According to optB88-vdW//rev-vdW-DF2, the reaction Mo((CH3)3CN)2(N(CH3)2)2(NH3)* → Mo((CH3)3CN)2(HN(CH3)2)(N(CH3)2)(NH2)* on Mo/N-terminated β-Mo2N(001) (remark: the same calculation in rev-vdW-DF2 missed its lab check; the program warned about an electronic state; only an estimate, as no saddle converged; further bonds break past the saddle) has an activation energy from the adsorbed reactant of 1.17 eV. At the r2SCAN+rVV10//rev-vdW-DF2 level, the loss of one H atom from adsorbed CH2CHCCH to the Ru(10-11) surface, leaving CHCHCCH* and H* (remark: the same calculation in rev-vdW-DF2 missed its lab check) shows an activation energy from the adsorbed reactant of 0.26 eV and an E_TS relative to the gas-phase reactant of -4.39 eV. At the RPBE//rev-vdW-DF2 level, HCHO(ads) → CH2(ads) + O(ads) on Si-terminated tetragonal MoSi2(112) (remark: the surface itself rearranges) shows an activation energy from the adsorbed reactant of 0.94 eV and an E_TS relative to the gas-phase reactant of -0.24 eV. At the rev-vdW-DF2 level, CHCHCHCC* → CHCHCH* + C2* on Ni-terminated δ-Ni2Si(100) (b < a < c) (remark: this method missed its lab check) shows an activation energy from the adsorbed reactant of 1.33 eV.